Simulation summary

With HSE06-D3(BJ)//r2SCAN+rVV10 with a ωB97M-V cluster correction, we obtain for the reaction O-GaEt2* + H2O2 → O-GaEt(OOH)* + C2H6 (co-reactant's ligand exchange; following O-H* + GaEt3 → O-GaEt2* + C2H6; the grafted Ga is bonded to one O and one OH of the surface) on α-cristobalite SiO2(101) with a single-silanol surface concentration of 4.9 × 10¹⁴ cm⁻² (1.63 nm² cell) (remark: not checked against measurements; includes a rearrangement of the surface) an E_ads before reaction (negative = bound) of -0.77 eV.